First-principles data

ordered AgAl0.25Ga0.75Se2 (C2, No. 5) / DFT-r2SCAN / volume: 24.8 Å³ per atom